Ga2AlNSb2 (Imm2) was studied in PET-MAD-S 1.6 (machine-learned potential), where its lowest optical-branch frequency at the BZ center (negative for an imaginary mode) equals 66.95 cm⁻¹.